Relaxed structures from a DFT study of Fe on Al's site in AlN (P63mc)

They can include metastable forms and reference structures, such as a clean host or a free molecule. Learned potentials proposed many of the starting structures, and made any amorphous part.

A periodic cell (Al79FeN80, charge -1, net moment 4 μB), relaxed in HSE06:
160
Lattice="-12.4285 0 0 6.2142 -5.3817 9.9579 -1.5536 13.4542 0" pbc="T T T"
Al -12.428 1.807 0
Al -12.43 7.179 -0.001
Al -9.317 7.166 0.001
Al -10.863 9.86 0
Al -9.315 12.549 0.002
Al -6.215 12.56 0.004
Al -3.114 12.551 -0.001
N -7.759 -0.899 1.909
N -4.658 -0.895 1.905
N -1.554 -0.897 1.907
N -9.319 1.798 1.904
N -6.214 1.792 1.9
N -3.107 1.794 1.901
N -0.001 1.798 1.908
N -10.876 4.484 1.9
N -7.764 4.485 1.9
N -4.661 4.483 1.897
N -1.556 4.487 1.901
N -9.319 7.169 1.901
N -6.212 7.175 1.896
N -3.11 7.172 1.9
N 0 7.175 1.901
N -10.869 9.858 1.906
N -7.765 9.865 1.9
N -4.66 9.867 1.899
N -1.555 9.862 1.902
N -10.863 -0.903 2.065
Al -10.871 0.889 2.498
Al -7.772 0.894 2.488
Al -4.66 0.897 2.489
Al -1.548 0.894 2.489
Al -9.321 3.586 2.486
Al -6.214 3.585 2.486
Al -3.107 3.587 2.488
Al -0.001 3.587 2.49
Al -10.876 6.278 2.487
Al -7.764 6.278 2.489
Al -4.662 6.277 2.488
Al -1.554 6.28 2.488
Al -9.32 8.967 2.486
Al -6.212 8.969 2.487
Al -3.105 8.97 2.484
Al 0.001 8.975 2.488
Al -10.87 11.657 2.509
Al -7.765 11.661 2.49
Al -4.657 11.662 2.489
Al -1.544 11.66 2.497
N -9.301 -1.806 4.417
N -6.209 -1.793 4.39
N -3.11 -1.793 4.389
N -0.017 -1.804 4.411
N -7.767 0.898 4.393
N -4.661 0.898 4.392
N -1.554 0.898 4.393
N 1.553 0.917 4.412
N -9.321 3.592 4.387
N -6.213 3.585 4.383
N -3.107 3.588 4.388
N -0.003 3.594 4.393
N -7.765 6.279 4.386
N -4.662 6.277 4.386
N -1.554 6.279 4.387
N 1.552 6.278 4.386
N -9.32 8.966 4.383
N -6.214 8.968 4.386
N -3.108 8.966 4.383
N 0 8.969 4.392
Al 1.554 -0.898 4.947
Al -7.762 -0.898 4.986
Al -4.66 -0.898 4.981
Al -1.556 -0.899 4.983
Al -9.321 1.799 4.983
Al -6.215 1.794 4.98
Al -3.107 1.794 4.98
Al -0.001 1.799 4.983
Al -7.766 4.484 4.974
Al -4.662 4.483 4.977
Al -1.556 4.488 4.981
Al 1.554 4.486 4.98
Al -9.321 7.175 4.974
Al -6.213 7.176 4.988
Al -3.109 7.176 4.976
Al -0.001 7.176 4.979
Al -7.769 9.866 4.974
Al -4.659 9.866 4.974
Al -1.557 9.862 4.983
Al 1.558 9.86 4.985
N -6.224 -3.583 6.864
N -3.099 -3.584 6.865
N 0 -3.593 6.884
N 3.106 -3.592 6.885
N -7.765 -0.893 6.884
N -4.661 -0.899 6.882
N -1.556 -0.894 6.883
N 1.553 -0.897 6.868
N -6.213 1.793 6.88
N -3.107 1.792 6.879
N -0.003 1.798 6.884
N 3.109 1.796 6.883
N -7.766 4.475 6.864
N -4.661 4.476 6.868
N -1.556 4.486 6.881
N 1.555 4.486 6.88
N -9.329 7.18 6.863
N -6.213 7.175 6.883
N -3.103 7.178 6.867
N -0.001 7.174 6.877
Al -6.216 -1.797 7.474
Al -3.106 -1.797 7.473
Al 0.002 -1.794 7.459
Al 3.105 -1.793 7.459
Al -7.767 0.899 7.471
Al -4.661 0.896 7.47
Al -1.554 0.897 7.47
Al 1.554 0.894 7.459
Al -6.214 3.591 7.469
Al -3.11 3.588 7.474
Al 0 3.592 7.471
Al 3.111 3.59 7.473
Al -7.778 6.274 7.473
Al -4.653 6.274 7.484
Al -1.556 6.282 7.474
Al 1.556 6.283 7.473
Al -6.216 8.982 7.474
Al -3.112 8.966 7.47
Al -0.001 8.967 7.471
Al 3.11 8.967 7.47
N -4.672 -4.345 9.322
N -7.89 6.219 9.321
N -4.543 6.208 9.339
N -1.555 -4.484 9.37
N 1.551 -4.481 9.372
N 4.655 -4.48 9.371
N -6.231 -1.771 9.372
N -3.096 -1.774 9.371
N 0.001 -1.795 9.365
N 3.103 -1.791 9.365
N -4.662 0.897 9.37
N -1.547 0.896 9.369
N 1.55 0.891 9.364
N 4.657 0.902 9.371
N -6.215 3.586 9.369
N -3.094 3.564 9.371
N 0.001 3.588 9.37
N 3.095 3.57 9.37
N -1.535 6.281 9.371
N 1.533 6.283 9.37
Al -3.12 -3.581 9.954
Al -0.005 -3.589 9.955
Al 3.108 -3.587 9.955
Al -4.663 -0.9 9.955
Al -1.548 -0.895 9.956
Al 1.551 -0.899 9.953
Al 4.654 -0.889 9.957
Al 0.002 1.796 9.953
Al 3.101 1.79 9.956
Al -1.555 4.487 9.955
Al 1.556 4.49 9.954
Al 4.65 4.492 9.953
Fe -6.207 7.173 9.955

A periodic cell (Al79FeN80, net moment 5 μB), relaxed in HSE06:
160
Lattice="-12.4285 0 0 6.2142 -5.3817 9.9579 -1.5536 13.4542 0" pbc="T T T"
Al -12.437 1.807 0.002
Al -9.313 1.807 0.002
Al -6.213 1.794 0
Al -3.108 1.795 0
Al -10.875 4.485 -0.001
Al -7.764 4.488 0.001
Al -4.661 4.484 0
Al -1.557 4.489 0
Al -12.429 7.174 0
Al -9.319 7.171 0.001
Al -6.213 7.176 0
Al -3.111 7.171 0.001
Al -10.868 9.853 0.001
Al -7.767 9.866 -0.001
Al -4.662 9.867 0
Al -1.56 9.853 0.001
Al -9.308 12.558 0.002
Al -6.214 12.558 0.001
Al -3.121 12.559 0.002
N -7.766 -0.898 1.902
N -4.66 -0.896 1.902
N -1.555 -0.897 1.902
N -9.32 1.795 1.902
N -6.214 1.793 1.9
N -3.106 1.793 1.901
N -0.001 1.796 1.903
N -10.875 4.484 1.901
N -7.766 4.485 1.902
N -4.66 4.484 1.901
N -1.554 4.485 1.901
N -9.32 7.173 1.902
N -6.213 7.175 1.901
N -3.108 7.174 1.901
N 0 7.176 1.9
N -10.874 9.864 1.901
N -7.767 9.866 1.901
N -4.661 9.867 1.901
N -1.554 9.865 1.901
N -10.875 -0.897 1.962
Al -10.875 0.908 2.501
Al -7.768 0.897 2.491
Al -4.66 0.897 2.49
Al -1.553 0.897 2.491
Al -9.321 3.59 2.49
Al -6.214 3.586 2.488
Al -3.107 3.587 2.489
Al -0.001 3.59 2.491
Al -10.875 6.278 2.489
Al -7.767 6.278 2.49
Al -4.661 6.277 2.49
Al -1.553 6.279 2.489
Al -9.32 8.968 2.489
Al -6.214 8.969 2.489
Al -3.108 8.968 2.489
Al 0 8.969 2.491
Al -10.866 11.655 2.501
Al -7.766 11.66 2.49
Al -4.662 11.661 2.491
Al -1.563 11.655 2.501
N -9.317 -1.797 4.399
N -6.214 -1.792 4.39
N -3.108 -1.792 4.39
N -0.005 -1.797 4.399
N -7.768 0.897 4.391
N -4.661 0.897 4.391
N -1.553 0.897 4.392
N 1.553 0.903 4.399
N -9.322 3.589 4.39
N -6.214 3.586 4.388
N -3.106 3.587 4.389
N -0.001 3.589 4.391
N -7.767 6.279 4.391
N -4.661 6.278 4.391
N -1.553 6.279 4.389
N 1.553 6.278 4.389
N -9.322 8.969 4.388
N -6.214 8.97 4.391
N -3.107 8.969 4.388
N 0 8.97 4.391
Al -7.766 -0.896 4.983
Al -4.661 -0.897 4.98
Al -1.555 -0.896 4.983
Al 1.553 -0.897 4.975
Al -9.32 1.796 4.983
Al -6.214 1.793 4.979
Al -3.107 1.794 4.979
Al -0.001 1.796 4.983
Al -7.767 4.483 4.976
Al -4.661 4.482 4.975
Al -1.554 4.485 4.979
Al 1.553 4.485 4.98
Al -9.323 7.176 4.975
Al -6.214 7.176 4.978
Al -3.106 7.176 4.975
Al 0 7.175 4.979
Al -7.77 9.867 4.976
Al -4.659 9.868 4.976
Al -1.554 9.864 4.982
Al 1.554 9.864 4.982
N -6.218 -3.586 6.874
N -3.103 -3.586 6.874
N 0.001 -3.589 6.882
N 3.107 -3.589 6.882
N -7.768 -0.896 6.882
N -4.66 -0.898 6.881
N -1.553 -0.896 6.882
N 1.554 -0.897 6.878
N -6.214 1.792 6.88
N -3.107 1.792 6.88
N 0 1.795 6.882
N 3.107 1.793 6.882
N -7.768 4.48 6.874
N -4.66 4.479 6.874
N -1.554 4.485 6.88
N 1.554 4.485 6.88
N -9.325 7.177 6.874
N -6.214 7.175 6.882
N -3.103 7.177 6.874
N 0 7.175 6.878
Al -6.215 -1.793 7.469
Al -3.106 -1.793 7.47
Al 0.001 -1.794 7.467
Al 3.107 -1.793 7.467
Al -7.768 0.897 7.47
Al -4.66 0.896 7.469
Al -1.553 0.897 7.47
Al 1.553 0.896 7.468
Al -6.214 3.587 7.467
Al -3.106 3.586 7.469
Al 0 3.589 7.47
Al 3.107 3.587 7.47
Al -7.775 6.274 7.456
Al -4.653 6.274 7.455
Al -1.553 6.279 7.468
Al 1.553 6.279 7.468
Al -6.214 8.978 7.456
Al -3.107 8.969 7.467
Al 0 8.968 7.469
Al 3.107 8.969 7.467
N -4.661 -4.42 9.348
N -7.823 6.247 9.348
N -4.606 6.247 9.348
N -1.553 -4.484 9.369
N 1.554 -4.484 9.37
N 4.66 -4.484 9.369
N -6.22 -1.784 9.369
N -3.102 -1.784 9.37
N 0.001 -1.794 9.369
N 3.106 -1.793 9.369
N -4.66 0.897 9.37
N -1.551 0.897 9.37
N 1.552 0.894 9.369
N 4.659 0.899 9.37
N -6.214 3.587 9.368
N -3.102 3.578 9.369
N 0 3.588 9.37
N 3.101 3.579 9.37
N -1.546 6.278 9.369
N 1.546 6.279 9.369
Fe -6.214 7.176 9.952

A periodic cell (Al79FeN80, charge +1, net moment 4 μB), relaxed in HSE06:
160
Lattice="-12.4285 0 0 6.2142 -5.3817 9.9579 -1.5536 13.4542 0" pbc="T T T"
Al -12.399 1.818 0.004
Al -9.314 1.8 0.001
Al -6.222 1.801 0
Al -3.136 1.818 0.003
Al -10.868 4.491 0.002
Al -7.769 4.487 0.004
Al -4.667 4.491 0
Al -1.553 4.488 -0.001
Al -12.423 7.168 0.001
Al -9.32 7.175 0.004
Al -6.219 7.168 0.002
Al -3.108 7.165 -0.001
Al -4.667 9.83 0.004
Al -1.547 9.829 0.004
Al -10.871 9.862 0.001
Al -7.771 9.863 0.001
Al -12.396 12.571 0.003
Al -6.247 12.571 0.003
N -10.865 -0.893 1.897
N -7.767 -0.894 1.899
N -4.67 -0.893 1.896
N -1.553 -0.896 1.856
N -9.319 1.796 1.9
N -6.216 1.796 1.899
N -3.115 1.801 1.896
N 0.009 1.801 1.897
N -10.871 4.487 1.903
N -7.768 4.485 1.905
N -4.664 4.486 1.9
N -1.553 4.483 1.9
N -9.32 7.175 1.907
N -6.216 7.172 1.904
N -3.108 7.172 1.9
N 0.003 7.171 1.903
N -10.874 9.866 1.904
N -7.768 9.866 1.903
N -4.663 9.855 1.898
N -1.551 9.855 1.898
Al -10.866 0.903 2.493
Al -7.767 0.9 2.491
Al -4.669 0.903 2.493
Al -1.554 0.958 2.475
Al -9.319 3.59 2.494
Al -6.216 3.59 2.492
Al -3.112 3.6 2.491
Al 0.005 3.6 2.492
Al -10.872 6.278 2.495
Al -7.769 6.277 2.496
Al -4.663 6.278 2.492
Al -1.553 6.277 2.49
Al -9.321 8.967 2.494
Al -6.223 8.959 2.493
Al -3.107 8.959 2.492
Al 0.009 8.959 2.492
Al -4.712 11.631 2.475
Al -1.502 11.631 2.475
Al -10.864 11.658 2.492
Al -7.778 11.658 2.492
N -9.323 -1.794 4.391
N -6.213 -1.794 4.39
N -3.098 -1.788 4.363
N -0.009 -1.788 4.362
N -7.768 0.897 4.39
N -4.661 0.898 4.387
N -1.554 0.888 4.363
N 1.554 0.898 4.388
N -9.321 3.588 4.396
N -6.214 3.588 4.393
N -3.106 3.587 4.389
N -0.001 3.587 4.391
N -7.769 6.28 4.402
N -4.661 6.279 4.393
N -1.553 6.279 4.392
N 1.554 6.279 4.401
N -9.321 8.969 4.4
N -6.214 8.971 4.393
N -3.107 8.969 4.387
N -0.001 8.971 4.393
Al -7.768 -0.895 4.98
Al -4.661 -0.893 4.974
Al -1.554 -0.896 4.98
Al 1.554 -0.893 4.974
Al -9.319 1.793 4.981
Al -6.216 1.794 4.98
Al -3.11 1.795 4.975
Al 0.003 1.793 4.975
Al -7.767 4.482 4.981
Al -4.661 4.484 4.981
Al -1.555 4.485 4.98
Al 1.553 4.482 4.981
Al -9.321 7.175 4.981
Al -6.212 7.175 4.981
Al -3.107 7.174 4.979
Al -0.003 7.175 4.98
Al -7.767 9.868 4.98
Al -4.658 9.865 4.974
Al -1.557 9.865 4.974
Al 1.553 9.868 4.98
N -6.214 -3.587 6.887
N -3.106 -3.583 6.873
N -0.001 -3.583 6.872
N 3.107 -3.587 6.887
N -7.767 -0.898 6.88
N -4.656 -0.899 6.872
N -1.554 -0.897 6.871
N 1.549 -0.899 6.872
N -6.212 1.791 6.879
N -3.103 1.791 6.872
N -0.004 1.79 6.873
N 3.106 1.791 6.88
N -7.767 4.483 6.889
N -4.659 4.483 6.881
N -1.554 4.484 6.88
N 1.553 4.483 6.888
N -9.321 7.175 6.903
N -6.213 7.176 6.888
N -3.107 7.178 6.879
N 0 7.177 6.887
Al -6.211 -1.787 7.466
Al -3.106 -1.792 7.47
Al -0.002 -1.791 7.47
Al 3.105 -1.787 7.466
Al -7.766 0.897 7.468
Al -4.657 0.896 7.466
Al -1.555 0.896 7.471
Al 1.551 0.896 7.465
Al -6.208 3.582 7.469
Al -3.106 3.585 7.468
Al -0.006 3.582 7.467
Al 3.107 3.581 7.468
Al -7.76 6.274 7.451
Al -4.655 6.275 7.467
Al -1.559 6.276 7.467
Al 1.546 6.274 7.451
Al -6.208 8.974 7.466
Al -3.107 8.972 7.464
Al -0.006 8.974 7.465
Al 3.107 8.978 7.451
N -4.656 -4.481 9.368
N -1.554 -4.484 9.365
N 1.548 -4.481 9.367
N 4.66 -4.446 9.391
N -6.209 -1.784 9.367
N -3.106 -1.792 9.368
N -0.002 -1.791 9.368
N 3.103 -1.784 9.366
N -4.656 0.897 9.367
N -1.556 0.895 9.369
N 1.55 0.898 9.366
N 4.662 0.897 9.369
N -6.208 3.58 9.37
N -3.107 3.585 9.369
N -0.006 3.58 9.368
N 3.107 3.583 9.37
N -7.736 6.26 9.391
N -4.655 6.276 9.368
N -1.559 6.276 9.368
N 1.521 6.26 9.389
Fe 3.107 7.176 9.927
Al -3.107 7.178 9.956

A periodic cell (Al79FeN80, charge +1, net moment 4 μB), relaxed in HSE06:
160
Lattice="-12.4285 0 0 6.2142 -5.3817 9.9579 -1.5536 13.4542 0" pbc="T T T"
Al -12.458 1.818 0.003
Al -9.292 1.818 0.004
Al -6.206 1.8 0.001
Al -3.115 1.801 0
Al -10.874 4.488 0
Al -7.761 4.491 0.002
Al -4.661 4.486 0.004
Al -1.56 4.491 0.001
Al -12.429 7.165 -0.001
Al -9.316 7.167 0.001
Al -6.213 7.175 0.004
Al -3.112 7.168 0.002
Al -10.869 9.829 0.004
Al -1.56 9.829 0.004
Al -7.764 9.862 0.001
Al -4.664 9.863 0.001
Al -9.289 12.571 0.003
Al -3.139 12.571 0.003
N -10.874 -0.895 1.856
N -7.758 -0.893 1.897
N -4.66 -0.894 1.899
N -1.562 -0.893 1.896
N -9.312 1.801 1.897
N -6.212 1.796 1.9
N -3.108 1.796 1.899
N -0.008 1.801 1.896
N -10.874 4.483 1.9
N -7.764 4.487 1.904
N -4.661 4.485 1.905
N -1.556 4.486 1.9
N -9.318 7.171 1.903
N -6.213 7.175 1.907
N -3.109 7.172 1.904
N 0 7.172 1.9
N -10.872 9.855 1.898
N -7.766 9.866 1.904
N -4.661 9.866 1.903
N -1.556 9.855 1.898
Al -7.759 0.903 2.493
Al -4.66 0.9 2.491
Al -1.562 0.903 2.493
Al -10.875 0.958 2.475
Al -9.316 3.6 2.492
Al -6.212 3.589 2.494
Al -3.109 3.59 2.493
Al -0.004 3.6 2.491
Al -10.874 6.277 2.49
Al -7.764 6.278 2.495
Al -4.662 6.277 2.496
Al -1.555 6.278 2.492
Al -9.312 8.959 2.492
Al -6.213 8.967 2.494
Al -3.116 8.959 2.493
Al 0 8.959 2.492
Al -10.823 11.631 2.475
Al -1.605 11.631 2.475
Al -7.757 11.658 2.492
Al -4.671 11.658 2.492
N -9.33 -1.788 4.362
N -6.215 -1.794 4.391
N -3.106 -1.794 4.391
N 0.009 -1.788 4.363
N -7.767 0.898 4.388
N -4.66 0.897 4.39
N -1.554 0.898 4.387
N 1.553 0.888 4.363
N -9.322 3.587 4.391
N -6.214 3.588 4.396
N -3.107 3.588 4.393
N 0.001 3.587 4.389
N -7.767 6.279 4.401
N -4.661 6.28 4.402
N -1.554 6.279 4.393
N 1.554 6.279 4.392
N -9.322 8.971 4.393
N -6.214 8.969 4.4
N -3.107 8.971 4.394
N 0 8.969 4.387
Al -7.767 -0.893 4.974
Al -4.66 -0.895 4.981
Al -1.554 -0.893 4.975
Al 1.553 -0.896 4.98
Al -9.319 1.793 4.975
Al -6.212 1.793 4.981
Al -3.108 1.794 4.98
Al -0.003 1.795 4.975
Al -7.768 4.482 4.981
Al -4.659 4.482 4.981
Al -1.553 4.484 4.981
Al 1.553 4.485 4.98
Al -9.324 7.175 4.98
Al -6.214 7.175 4.981
Al -3.104 7.175 4.981
Al 0 7.174 4.979
Al -7.769 9.868 4.98
Al -4.66 9.868 4.98
Al -1.55 9.865 4.974
Al 1.551 9.865 4.974
N -6.214 -3.588 6.887
N -3.106 -3.588 6.887
N 0.001 -3.583 6.873
N 3.106 -3.583 6.872
N -7.772 -0.899 6.872
N -4.66 -0.898 6.88
N -1.548 -0.899 6.872
N 1.554 -0.897 6.871
N -6.215 1.791 6.88
N -3.105 1.791 6.879
N 0.004 1.791 6.873
N 3.104 1.79 6.873
N -7.768 4.483 6.888
N -4.66 4.483 6.889
N -1.552 4.483 6.881
N 1.554 4.484 6.88
N -9.322 7.176 6.887
N -6.214 7.175 6.903
N -3.106 7.176 6.888
N 0.001 7.178 6.879
Al -6.216 -1.787 7.466
Al -3.104 -1.787 7.467
Al 0.002 -1.792 7.47
Al 3.106 -1.792 7.47
Al -7.77 0.896 7.465
Al -4.659 0.897 7.469
Al -1.55 0.896 7.466
Al 1.553 0.896 7.471
Al -6.214 3.581 7.468
Al -3.101 3.582 7.469
Al 0.001 3.585 7.468
Al 3.101 3.582 7.467
Al -7.775 6.273 7.451
Al -4.653 6.274 7.451
Al -1.548 6.275 7.467
Al 1.549 6.276 7.467
Al -6.214 8.978 7.451
Al -3.101 8.974 7.466
Al 0 8.972 7.464
Al 3.102 8.974 7.465
N -1.548 -4.481 9.368
N 1.554 -4.484 9.365
N 4.655 -4.481 9.367
N -4.661 -4.446 9.391
N -6.218 -1.784 9.366
N -3.102 -1.785 9.367
N 0.002 -1.792 9.368
N 3.105 -1.791 9.368
N -4.659 0.897 9.369
N -1.549 0.897 9.367
N 1.551 0.895 9.369
N 4.657 0.898 9.366
N -6.214 3.582 9.37
N -3.101 3.58 9.37
N 0.001 3.585 9.369
N 3.101 3.58 9.368
N -7.8 6.259 9.389
N -4.629 6.26 9.391
N -1.547 6.276 9.368
N 1.548 6.276 9.368
Fe -6.214 7.176 9.927
Al 0 7.178 9.957

A periodic cell (Al79FeN80, charge -1, net moment 4 μB), relaxed in HSE06:
160
Lattice="-12.4285 0 0 6.2142 -5.3817 9.9579 -1.5536 13.4542 0" pbc="T T T"
Al -12.427 1.807 -0.001
Al -9.317 7.166 0
Al -10.863 9.86 0
Al -9.314 12.549 0.001
Al -6.214 12.56 0.003
N -7.759 -0.899 1.908
N -4.658 -0.895 1.904
N -1.554 -0.897 1.906
N -9.319 1.798 1.903
N -6.214 1.792 1.899
N -3.107 1.794 1.901
N -0.001 1.798 1.907
N -10.876 4.484 1.899
N -7.764 4.485 1.899
N -4.661 4.483 1.897
N -1.556 4.487 1.901
N -9.318 7.169 1.901
N -6.212 7.175 1.896
N -3.109 7.172 1.899
N 0 7.175 1.9
N -10.869 9.858 1.906
N -7.765 9.865 1.899
N -4.66 9.867 1.899
N -1.555 9.861 1.901
N -10.863 -0.904 2.065
Al -10.871 0.889 2.497
Al -7.772 0.894 2.487
Al -4.66 0.897 2.489
Al -1.548 0.894 2.488
Al -9.321 3.586 2.485
Al -6.214 3.585 2.485
Al -3.107 3.587 2.487
Al -0.001 3.587 2.489
Al -10.876 6.278 2.486
Al -7.764 6.278 2.488
Al -4.662 6.277 2.488
Al -1.554 6.28 2.487
Al -9.32 8.967 2.485
Al -6.212 8.969 2.486
Al -3.105 8.97 2.484
Al 0.001 8.975 2.487
Al -10.87 11.657 2.508
Al -7.765 11.661 2.489
Al -4.657 11.662 2.488
Al -1.544 11.66 2.497
N -9.301 -1.806 4.416
N -6.209 -1.793 4.389
N -3.11 -1.792 4.388
N -0.017 -1.804 4.41
N -7.767 0.898 4.392
N -4.66 0.898 4.391
N -1.554 0.898 4.393
N 1.553 0.917 4.411
N -9.321 3.592 4.386
N -6.213 3.585 4.382
N -3.106 3.588 4.387
N -0.002 3.594 4.392
N -7.765 6.279 4.386
N -4.662 6.277 4.385
N -1.554 6.279 4.386
N 1.552 6.278 4.385
N -9.319 8.966 4.383
N -6.213 8.968 4.385
N -3.108 8.966 4.382
N 0 8.969 4.391
Al 1.554 -0.898 4.946
Al -7.762 -0.898 4.985
Al -4.66 -0.898 4.98
Al -1.556 -0.898 4.982
Al -9.321 1.799 4.982
Al -6.215 1.794 4.979
Al -3.106 1.794 4.979
Al 0 1.799 4.982
Al -7.766 4.484 4.974
Al -4.662 4.483 4.977
Al -1.555 4.488 4.98
Al 1.555 4.486 4.979
Al -9.321 7.175 4.973
Al -6.213 7.176 4.987
Al -3.108 7.176 4.976
Al 0 7.176 4.978
Al -7.769 9.866 4.974
Al -4.658 9.866 4.974
Al -1.557 9.862 4.983
Al 1.558 9.86 4.985
N -6.224 -3.583 6.863
N -3.099 -3.584 6.864
N 0 -3.593 6.883
N 3.106 -3.592 6.884
N -7.765 -0.893 6.884
N -4.66 -0.898 6.881
N -1.555 -0.894 6.882
N 1.553 -0.897 6.867
N -6.213 1.793 6.879
N -3.107 1.792 6.879
N -0.003 1.798 6.883
N 3.11 1.796 6.882
N -7.766 4.475 6.863
N -4.66 4.477 6.867
N -1.555 4.486 6.881
N 1.555 4.486 6.88
N -9.329 7.18 6.862
N -6.213 7.176 6.882
N -3.102 7.178 6.867
N -0.001 7.174 6.876
Al -6.216 -1.797 7.473
Al -3.106 -1.797 7.473
Al 0.002 -1.794 7.458
Al 3.105 -1.793 7.459
Al -7.767 0.899 7.47
Al -4.661 0.896 7.47
Al -1.554 0.897 7.469
Al 1.554 0.894 7.458
Al -6.214 3.591 7.469
Al -3.11 3.588 7.473
Al 0 3.592 7.47
Al 3.111 3.59 7.472
Al -7.778 6.274 7.473
Al -4.653 6.274 7.483
Al -1.556 6.282 7.473
Al 1.556 6.283 7.472
Al -6.215 8.982 7.473
Al -3.112 8.966 7.47
Al -0.001 8.967 7.471
Al 3.11 8.967 7.47
N -4.672 -4.345 9.321
N -7.889 6.22 9.321
N -4.542 6.208 9.338
N -1.555 -4.484 9.37
N 1.552 -4.481 9.371
N 4.656 -4.48 9.37
N -6.23 -1.771 9.371
N -3.095 -1.774 9.371
N 0.002 -1.795 9.364
N 3.104 -1.791 9.365
N -4.661 0.897 9.37
N -1.547 0.896 9.369
N 1.551 0.892 9.363
N 4.657 0.902 9.37
N -6.215 3.586 9.368
N -3.094 3.564 9.371
N 0.002 3.589 9.369
N 3.096 3.57 9.37
N -1.534 6.281 9.371
N 1.533 6.283 9.369
Al -3.119 -3.581 9.953
Al -0.005 -3.589 9.954
Al 3.108 -3.587 9.955
Al -4.663 -0.9 9.954
Al -1.548 -0.895 9.955
Al 1.552 -0.899 9.952
Al 4.654 -0.889 9.956
Al -6.216 1.798 9.956
Al 0.003 1.796 9.952
Al 3.101 1.791 9.955
Al -1.554 4.487 9.954
Al 1.556 4.49 9.953
Al 4.65 4.492 9.952
Fe -6.206 7.173 9.953
Al 3.101 7.169 9.957
